First-principles data

According to r2SCAN+rVV10, triclinic C34H32N2O4 in P-1 has an energy of formation of -0.2 eV/atom. At the DFT (r2SCAN) level, monoclinic Li3UNp2S6 in C2/m shows an energy above hull of 42 meV/atom, a cohesive energy of 4.89 eV/atom, a density of 5.90 g/cm³ and a formation energy with spin-orbit coupling of -1.785 eV/atom. At the DFT (r2SCAN) level, RhAu2Zn6 in C2/m shows a unscreened plasma energy of free electrons of 5.96 eV, a least unscreened plasma energy over polarisations of 5.26 eV, a lowest plasmon of 12.70 eV, a plasmonic quality −ε1/ε2 at 633 nm of 0.12, a sunlight absorbed by an opaque piece of 35 % and a daylight through a 10 nm film of 20 %. At the r2SCAN+rVV10 level, S4N2 in P42nm shows a mean electron mass of 1.60 m_e.